Computed values

Ca4Cu3Ga in Amm2, orthorhombic by DFT (r2SCAN) => crystal density 3.58 g/cc, energy above the convex hull of competing phases 28 meV/atom, energy of cohesion 3.05 eV atom⁻¹, electronic density of states at the Fermi level N(EF) 0.51 per eV per atom
YInAs in P4/nmm, tetragonal by DFT (r2SCAN) => crystal density 6.26 g/cc, energy above the convex hull of competing phases 206 meV/atom, energy of cohesion 4.14 eV atom⁻¹, electronic density of states at the Fermi level N(EF) 0.29 per eV per atom
KTaSe2 in P6_3/mmc, hexagonal by r2SCAN+rVV10 => crystal density 7.05 g/cc, energy above the convex hull of competing phases 58 meV/atom, energy of cohesion 4.76 eV atom⁻¹
Cu3ZnTi24Se48I in Pm, monoclinic by r2SCAN+rVV10 => crystal density 4.77 g/cc, energy above the convex hull of competing phases 27 meV/atom, energy of cohesion 4.63 eV atom⁻¹, electronic density of states at the Fermi level N(EF) 0.36 per eV per atom